We ran PET-OMat-S (machine-learned potential) on indium gallium aluminum arsenide (InGaAlAs3) (Pmm2) and found that its arithmetic mean of the Voigt and Reuss shear moduli is 32.90 GPa, its Hill Young's modulus E_H is 82.92 GPa, its Voigt-Reuss-Hill Poisson ratio ν_VRH is 0.260, its Vickers hardness H_V from an empirical formula is 4.968 GPa, its v_L (polycrystal) is 4.632 km/s and its transverse wave speed c_T in a polycrystalline solid is 2.637 km/s. When cadmium indium antimonide (Cd9InSb2) (P-3m1) is calculated with MACE-MPA-0 (machine-learned potential), the arithmetic mean of the Voigt and Reuss shear moduli is 4.66 GPa, the Hill Young's modulus E_H is 13.34 GPa, the elastic modulus C11 is 31.64 GPa, the elastic modulus C12 is 28.66 GPa, the elastic modulus C13 is 40.11 GPa and the elastic modulus C33 is 68.51 GPa. We ran MACE-MPA-0 (machine-learned potential) on TaRuAgCu intermetallic (Pmmm) and found that its arithmetic mean of the Voigt and Reuss shear moduli is 51.92 GPa, its Hill Young's modulus E_H is 141.7 GPa, its Voigt-Reuss-Hill Poisson ratio ν_VRH is 0.364, its v_L (polycrystal) is 4.410 km/s, its transverse wave speed c_T in a polycrystalline solid is 2.037 km/s and its Debye temperature (elastic) is 276.8 K. When silver mercury tin sulfide (Ag2HgSnS4) (I-42m) is calculated with DFT (PBEsol), the arithmetic mean of the Voigt and Reuss shear moduli is 15.34 GPa, the Hill Young's modulus E_H is 42.52 GPa, the elastic modulus C11 is 72.60 GPa, the elastic modulus C12 is 56.16 GPa, the elastic modulus C13 is 56.21 GPa and the elastic modulus C33 is 75.17 GPa. We ran MACE-MPA-0+D3(BJ) (machine-learned potential) on BaCaZnBiAs (Cmc2_1) and found that its arithmetic mean of the Voigt and Reuss shear moduli is 21.15 GPa, its Hill Young's modulus E_H is 53.74 GPa, its ω_max(Γ) of the simulation cell is 224.9 1/cm, its Voigt-Reuss-Hill Poisson ratio ν_VRH is 0.270, its v_L (polycrystal) is 3.345 km/s and its transverse wave speed c_T in a polycrystalline solid is 1.876 km/s. When Ca4BiTe2Br (I4/mmm) is calculated with PBEsol+D3, the arithmetic mean of the Voigt and Reuss shear moduli is 25.30 GPa, the Hill Young's modulus E_H is 62.91 GPa, the elastic modulus C11 is 101.3 GPa, the elastic modulus C12 is 13.87 GPa and the elastic modulus C13 is 13.18 GPa. We ran MACE-MPA-0 (machine-learned potential) on yttrium lutetium niobium oxide (YLuNb2O8) (C2) and found that its arithmetic mean of the Voigt and Reuss shear moduli is 61.17 GPa, its Hill Young's modulus E_H is 160.6 GPa, its ω_max(Γ) of the simulation cell is 779.7 1/cm, its ΔE_mix vs. C2/c YNbO4 and C2/c LuNbO4 is 3.121 meV atom⁻¹, its Voigt-Reuss-Hill Poisson ratio ν_VRH is 0.313 and its v_L (polycrystal) is 5.924 km/s. We ran SevenNet-0 (machine-learned potential) on CuInAl3GaSe8 (R3m) and found that its arithmetic mean of the Voigt and Reuss shear moduli is 17.77 GPa, its Hill Young's modulus E_H is 49.12 GPa, its elastic modulus C11 is 106.9 GPa, its elastic modulus C12 is 53.95 GPa, its elastic modulus C13 is 46.29 GPa and its elastic modulus C33 is 120.4 GPa.